transition-state theory on rev-vdW-DF2//r2SCAN+rVV10 gives tetrakis(tert-butoxo)hafnium adsorbed on amorphous Al2O3 with 7.2 OH per nm² (2.22 nm² cell) (remark: not checked against measurements; includes a surface proton's move; one patch of a glass that a learned potential made; the slab has a lower form) an activation energy of non-dissociative desorption at 250 °C (Arrhenius) of 1.62 eV, a log10 of the molecular desorption rate constant in s⁻¹ at 150 °C of 5.6, a log10 of the molecular desorption rate constant in s⁻¹ at 250 °C of 9.3 and a log10 of the molecular desorption rate constant in s⁻¹ at 350 °C of 11.8.